Calculations on BaNiPdP4 (I-4m2, #119) (uniaxial strain ε = -1% along [100]) with r2SCAN+rVV10 yield a density of states within about 0.2 eV of the Fermi level of 0.335 states/eV per atom, an energy relative to the unstrained cell of -0.272 meV/atom and a uniaxial stress, positive in tension of 0.133 GPa.
With DFT-HSE06, we obtain for Pt3ZnSb2 (Cmcm, #63) (lattice parameters set to Pt3BiSb2 values) a computed band gap of 0.0 eV.
Calculations on Pd5PbAs (P4/mmm, #123) ((001) biaxial strain, ε = -1.6%) with PET-MAD-S 1.6 (machine-learned potential) yield a volume of 17 Å³ per atom.
With DFT-PBEsol, we obtain for Ta7Cu6 (R-3m) a density of states within about 0.4 eV of the Fermi level of 0.771 states/eV per atom.
With DFT-PBEsol, we obtain for TaRuCu2 (Pmmn) a volume of 13 Å³ per atom.
With DFT-r2SCAN, we obtain for AlW4 (I4/m, #87) a density of 16.18 g/cm³, a mean distance to the nearest neighbour of 2.686 Å, a lattice constant a of 7.015 Å, a lattice constant c of 3.180 Å and a mean distance from the Al site to its 8 nearest neighbours of 2.778 Å.
Calculations on NiCu3Al (I4mm, #107) (at 5 GPa) with EAM (force field) (remark: doubtful: it relaxed to a cell whose proportions differ from the given one's by over 8%) yield a volume of 12 Å³ per atom.
With v2-sregTM, we obtain for Ni4AuSn (C2/m) a computed band gap of 0.0 eV.
Calculations on Y5N (R-3m, #166) (uniaxial strain ε = -2.25% along [1-100]) with DFT-r2SCAN yield a volume of 27 Å³ per atom.
Calculations on La6C2SnSb (Fm-3m) with AM05 yield a volume of 27 Å³ per atom.
With HSE12s, we obtain for niobium(IV) sulfide (R-3m, #166) ((0001) biaxial strain, ε = -1.2%) a density of states within about 0.2 eV of the Fermi level of 0.501 states/eV per atom and a mean Fermi velocity of 5.193 10⁵ m/s.
With PBEsol0, we obtain for KLiZnS2 (I-4m2, #119) (lattice parameters set to RbLiZnS2 values) a computed band gap of 4.3 eV.
Calculations on Y3Zn2Ga (P-3m1, #164) with rev-vdW-DF2 yield a density of states within about 0.2 eV of the Fermi level of 0.920 states/eV per atom.
Calculations on C8H8OSe2 (P-1, #2) with PBEsol+D3(BJ) (remark: doubtful: it includes the strain energy of another functional's geometry) yield an energy of formation of -0.1 eV per atom.
With vdW-DF2, we obtain for Zr5CrN6 (C2/m) (remark: not the ground state) a net moment of 0.2 μB per atom.
Calculations on Li2ZnTi3O8 (P213) (-1.6% biaxial strain in the (001) plane) with rigid-ion Morse (force field) yield an energy relative to the unstrained cell of 3.166 meV/atom and a mean in-plane stress, positive in tension of -3.064 GPa.
With DFT-PBEsol, we obtain for C4H7I2NS2 (Cc) (remark: without LO-TO splitting) a top optical phonon of 3056 cm⁻¹.
With DFT-r2SCAN, we obtain for normal spinel magnesium orthostannate a volume of 11 Å³ per atom.
Calculations on HfV3O8 (C2/m) with PET-OMat-S (machine-learned potential) (remark: without LO-TO splitting) yield a top optical phonon of 774 cm⁻¹.
With WC, we obtain for K5AgO2Po (P4/mmm) a bulk modulus of 26 GPa.
Calculations on Mg3HgN2O (P4/mmm, #123) with DFT-HSE06 yield a computed band gap of 0.3 eV.
With WC, we obtain for MoCoPt2 (Pmm2) (spins parallel) a density of states within about 0.4 eV of the Fermi level of 0.989 states/eV per atom, a spin polarisation near the Fermi level of -21.66 % and a largest spin moment on one atom of 1.683 μB.
Calculations on HgPb3S2SeTe (I4mm, #107) with DFT-PBEsol yield a volume of 28 Å³ per atom.
With SevenNet-0 (machine-learned potential), we obtain for Li2TaBiO6 (R3, #146) a volume of 11 Å³ per atom.
With HSE06+D3, we obtain for In2Ga2SSe3 (Pm, #6) ((001) biaxial strain, ε = -2.4%) a volume of 26 Å³ per atom.
With AM05, we obtain for Sr2AgCuS2F2 (P-4m2, #115) an energy of formation of -2.2 eV per atom.
Calculations on MoAgCl6 (R-3, #148) (uniaxial strain ε = -1% along [1-100]) with DFT-r2SCAN yield a lattice constant c of 17.17 Å, a density of 3.647 g/cm³, a mean distance to the nearest neighbour of 2.383 Å, a shortest distance from Cl to its first shell of neighbours of 2.338 Å, a longest distance from Cl to its first shell of neighbours of 2.344 Å and a mean transverse strain of 0.316 %.
Calculations on AuSn (P6/mmm, #191) with DFT-PBEsol (remark: doubtful) yield a density of states within about 0.2 eV of the Fermi level of 0.488 states/eV per atom.
Calculations on bismuth selenide iodide (P2_1/m, #11) with LAK yield a hole mass (harmonic mean over directions) of 2.979 m_e.
Calculations on MgWN2 (P6_3/mmc, #194) with DFT-r2SCAN yield a hole mass (harmonic mean over directions) of 0.370 m_e.
Calculations on CdGa4Sb4S (R3m, #160) (uniaxial strain ε = +2.4% along [11-20]) with MACE-MPA-0 (machine-learned potential) yield a volume of 29 Å³ per atom.
With WC, we obtain for TlGa2 (I4/mmm, #139) a volume of 22 Å³ per atom.